1. Ia-3 In2O3 containing 1.9×10²¹ I atoms/cm³ in place of 4.17% of the O atoms, periodic array of neutral dopants, at the undoped r2SCAN lattice, no spin-orbit coupling: HSE06 on r2SCAN geometries (remark: not checked against measurements) calculated mean energy of the lowest impurity band in the gap above the valence band edge 0.19 eV, calculated E_min(IB) − E_VBM for the lowest in-gap impurity band 0.01 eV, calculated top of the lowest impurity band in the band gap, measured from the valence band maximum 0.40 eV, fractional occupation of the lowest impurity band within the gap 100 %, share on I of the lowest impurity band in the gap 20 %, localization on the atoms neighbouring I of the lowest in-gap impurity band 4 %